Ti3Mo2Si3C8 (space group P3m1) / DFT-HSE06 / formation energy from the elements 0.05 eV/atom
Mg2C3 (space group C2/m), (010) surface, 14.0 Å film / HSE03 (remark: doubtful: it includes the strain energy of another functional's geometry) / γ_surf 0.72 J m⁻²
Ga3Al2P4Sb (space group R3m, #160) / DFT-PBEsol / formation energy from the elements -0.37 eV/atom
V3Mn2Al2 (space group R-3m, #166), neutral aluminum vacancy (Vac_Al), 28-atom simulation cell / DFT-PBEsol / DOS within ~0.4 eV of E_F 0.892 states/eV per atom / spin polarisation near the Fermi level -12.38 % / total spin moment per cell 5.088 μ_B / highest spin moment of any atom 1.936 μ_B
Co2Cu5 (space group Immm, #71), (100) surface, film 6.1 angstroms in thickness / r²SCAN+rVV10 (remark: doubtful: it includes the strain energy of another functional's geometry) / γ_surf 2.20 J m⁻²
CaRh2Al2 (space group P4/nmm), (100) surface, 8.5 Å film / DFT (LDA) (remark: doubtful) / DOS within ~0.2 eV of E_F 0.461 states/eV per atom
YB2C (space group Pbam) / r²SCAN+SOC / DOS within ~0.4 eV of E_F 0.193 states/eV per atom
Sc3NiAu2 (space group P-3m1) / DFT (LDA) / DOS within ~0.4 eV of E_F 0.817 states/eV per atom
MnGeCl4 (space group C2/m) / MS-PBEl / highest spin moment of any atom 4.537 μ_B
Ta3W3Mo2 (space group Amm2, #38), titanium replacing tantalum (Ti_Ta) (next to 2 Mo, 2 Ta and 4 W), substituted fraction x = 1/12 / DFT-r2SCAN / DOS within ~0.4 eV of E_F 0.640 states/eV per atom
GeSeTe (space group P3m1, #156) / r²SCAN+D3(BJ) / DOS within ~0.2 eV of E_F 0.496 states/eV per atom / mean Fermi speed 5.680 10⁵ m/s
Sc2FeAu (space group P4/mmm) / BEEF-vdW / DOS within ~0.4 eV of E_F 0.613 states/eV per atom
Ga4Al3P2As5 (space group P1) / DFT-HSE06 / calculated largest energy gap near the Fermi level 2.098 eV / calculated energy separation between the highest filled and lowest empty states 2.098 eV
CdZnS2 (space group Pmn21, #31), (110) surface, film 13.7 angstroms in thickness / r²SCAN+rVV10+SOC / EA 4.05 eV
Ge2Te3 (space group P-31m) / MS0 (remark: doubtful: it includes the strain energy of another functional's geometry) / formation energy from the elements -0.01 eV/atom
Ti6Mo2AlCo3 (space group Cmmm, #65) / DFT-r2SCAN / average distance from Co to its 8 nearest neighbors 2.669 Å
Ba2CuSi2O7 (space group P-421m), Sb substituting for Si, 1 in 8 / B3LYP (remark: doubtful) / calculated largest energy gap near the Fermi level 1.839 eV
wurtz-stannite AgCd2GaSe4 (space group Pmn21, #31) / DFT-r2SCAN / CBM effective mass 0.10 m0
Ba6ScPbO2 (space group Fm-3m, #225) / vdW-DF / bulk elastic modulus 32 GPa
Pb6SSeTe4 (space group P1, #1), neutral tellurium vacancy (V_Te) (site 3 of 4), 36-atom cell, chemical potentials of the pure elements / DFT-r2SCAN / defect formation enthalpy ΔH_f 2.22 eV
Ti6PdAu (space group Pm-3, #200), lithium replacing palladium (Li_Pd), substituted fraction x = 1/4 / DFT-PBEsol / substitution energy 2.81 eV
MgZn4Se4Te (space group Cm, #8), (010) surface, film 6.1 angstroms in thickness / DFT-r2SCAN / EA 3.35 eV
MgGa2 (space group I4/mmm, #139), aluminum replacing magnesium (Al_Mg), substituted fraction x = 1/9 / DFT-HSE06 / substitution energy 0.35 eV
Ir, film, in (0001) orientation,, ca. 13 Å thick, outermost iridium exchanged for platinum / DFT-PBEsol / calculated energy gap 0.00 eV
Ir2Co5 (space group C2/m) / DFT-PBEsol / DOS within ~0.2 eV of E_F 1.585 states/eV per atom / spin polarisation near the Fermi level 0.09 % / highest spin moment of any atom 0.915 μ_B
Nb2CN (space group P-6m2), neutral N-on-C antisite, 32-atom cell, from the pure elements / DFT-PBEsol / defect formation enthalpy ΔH_f -1.68 eV
CaYAgCu (space group F-43m, #216), lead replacing silver (Pb_Ag), substituted fraction x = 1/8 / DFT-r2SCAN / DOS within ~0.4 eV of E_F 0.638 states/eV per atom
CaZrO3 (space group R-3, #148) / DFT-r2SCAN (remark: doubtful) / CBM effective mass 1.94 m0
BaIr4Si4 (space group I4/m), (001) surface, 6.1 Å film / DFT (LDA) (remark: doubtful: it includes the strain energy of another functional's geometry) / γ_surf 1.96 J m⁻²
Zr3TaSi2 (space group Fmm2), W substituting for Ta, 1 in 6 / DFT (LDA) (remark: doubtful: it includes the strain energy of another functional's geometry) / substitution energy 0.63 eV
Li3AgCd2Ge2Se6Te2 (space group P1, #1) / GW (G0W0 from r²SCAN) / calculated energy gap 1.71 eV
ZrNiGe (space group P4/nmm, #129) / DFT-r2SCAN / DOS within ~0.4 eV of E_F 0.560 states/eV per atom